Task: estimate the finite-field PBEsol result for those unreacted O-H bonds that were held in place (4 per cell) around the step O-HfI3* + H2O → O-HfI2(OH)* + HI (earlier: HfI4 binds at O-H and loses I as HI) on α-cristobalite SiO2(101) with 4.9 single silanols per nm² (1.6 nm² cell) (remark: not checked against measurements; the product may have lower forms; each bond is taken as a local mode).
Answer: integrated molar absorption coefficient summed over their IR stretching bands (after the step, field normal to the surface) 218 km/mol

Q: What does B3LYP-D4/C-PCM give for the reaction intermediate for Sn–O bond cleavage by F⁻ in SnF3-OSn(OH)3 (SnO2 cluster model) in aqueous solution (3 further explicit waters, etchant at 1 mol/L, a path on which the metal first binds the new group; at this point: with the bond whole and a new group other than water on the metal)?
A: The r(Sn–O_leaving) is 2.115 angstrom.

Q: What does r2SCAN give for an O_i center in ferroelectric orthorhombic HfO2 (net spin 0 μB at charge 0 and 1 μB at charge -1) (remark: a lower electronic state was found; one charge is never the lowest (negative U); from an extrapolated curve; such values missed their lab check)?
A: The ΔE_rel at q = -1, initial geometry q = 0 is 3.61 eV and the HR factor, q = -1, starting at the q = 0 geometry is 99.

Q: What does RPBE//rev-vdW-DF2 give for the fragmentation of adsorbed Mo(PF3)4 into Mo(PF3)3 and PF3 adspecies on Si-terminated Mo5Si3(110) (remark: no saddle was found on the path)?
A: The peak energy of the proposed reaction pathway with respect to the adsorbed reactant is 1.17 eV.